Zn2SSe (P-4m2), +1% biaxial strain in the (001) plane; PBE; a-axis length 3.994 Å; unit-cell edge length c 5.524 Å; crystal density 4.557 g cm⁻³; average nearest-neighbor distance 2.408 Å; shortest center-to-vertex distance in the S coordination polyhedron 2.387 Å; first-shell S bond distance (max.) 2.387 Å
LaLuAl2O6 (Pmma), -3.6% biaxial strain in the (010) plane; PBE; a-axis length 7.251 Å; unit-cell edge length b 5.423 Å; unit-cell edge length c 5.139 Å; crystal density 7.623 g cm⁻³; average nearest-neighbor distance 1.943 Å; shortest center-to-vertex distance in the Lu coordination polyhedron 2.181 Å
PbSi5C3Ge3 (P3m1, #156), +2.25% strain applied along the [1-100] axis; PBEsol; a-axis length 3.648 Å; unit-cell edge length c 17.96 Å; crystal density 4.899 g cm⁻³; average nearest-neighbor distance 2.087 Å; shortest center-to-vertex distance in the Si coordination polyhedron 1.871 Å; first-shell Si bond distance (max.) 2.377 Å
211 MAX phase Zr2AlC; PBEsol; a-axis length 3.291 Å; unit-cell edge length c 14.52 Å; crystal density 5.399 g cm⁻³; average nearest-neighbor distance 2.468 Å [observed: a = 3.32, c = 14.56 Å, density = 5.3 g/cm³ (theoretical density from lattice parameters)]